DFT results

[GGA-PBEsol] β-Si3N4(10-10) with 4.5 NH2/nm² and 4.5 NH/nm², band of the bend of NH bonded to Hf and Si (one mode per cell) at the reacting site after the step N-H* + Hf(NMe2)4 → N-Hf(NMe2)3* + HNMe2, supercell cross-section 1.3 nm² (remark: not checked against measurements; the product may have lower forms): integrated IR absorption intensity per cell, polarised along the surface normal = 33 km/mol
[GGA-PBEsol] amorphous InGaZnO4 with 6.9 OH per nm², band of the torsion of OH bonded to Ga (mixed with the skeletal bend at Si bonded to four O; Ga-O stretch of O bonded to Ga and Si; 2 modes per cell) at the reacting site after the step O-H* + Si(OEt)4 → O-Si(OEt)3* + EtOH, 1.2 nm² cell (remark: not checked against measurements; one small patch, and a learned potential made the glass; the product may have lower forms; rough, from few k-points): infrared intensity per cell, sum of the two in-plane polarizations = 99 km/mol
[GGA-PBEsol] α-cristobalite SiO2(101) with a single-silanol density of 4.9 nm⁻², band of the antisymmetric Si-C stretch of CH3 bonded to Si (mixed with the rock of CH3 bonded to Si; one mode per cell) at the reacting site before the step O-SiMe3* + MgCp2 → O-Mg(C5H5)* + Si(C5H5)Me3 (earlier: SiMe3(NMe2) binds at O-H and loses NMe2 as HNMe2), supercell cross-section 1.6 nm² (remark: not checked against measurements; less sure, as it couples to atoms that were held): integrated IR absorption intensity per cell, polarised along the surface normal = 0.3 km/mol
[GGA-PBEsol] otherwise H-covered Si(001)-2×1, band of the rock of GeH3 bonded to Ge (mixed with the rock of GeH3 bonded to Si; 2 modes per cell) at the reacting site after the step Ge2H6(g) → GeH3* + GeH3* (at the two atoms of one dimer (bare Si and bare Ge)), 2.4 nm² cell (remark: not checked against measurements; the product may have lower forms): integrated IR absorption intensity per cell, polarised along the surface normal = 0.1 km/mol
[r2SCAN+rVV10] a-HfO2 surface at a coverage of 6.7 OH/nm², band of the bend of OH bonded to two Hf (mixed with the antisymmetric Hf-O stretch of O bonded to two Hf; the 4th highest in wavenumber of 6 such; 5 modes per cell) at the reacting site before the step O-H* + O-HfCl3* → (O)2HfCl2* + HCl (earlier: HfCl4 binds at O-H and loses Cl as HCl), supercell cross-section 1.2 nm² (remark: not checked against measurements; one small patch, and a learned potential made the glass): integrated IR absorption intensity per cell, polarised along the surface normal = 130 km/mol
[rev-vdW-DF2] Ru(0001) (clean), band of the antisymmetric C-H stretch of CH3 bonded to three Ru (4 modes per cell) at the reacting site before the step AlMe2* → AlMe* + Me* (earlier: AlMe3 monomer dissociates at its bond to Me), supercell cross-section 1.0 nm² (remark: not checked against measurements; one Me had left the Al atom beforehand, which the equation doesn't show; other bonds also changed, which the equation doesn't show): integrated IR absorption intensity per cell, polarised along the surface normal = 0.1 km/mol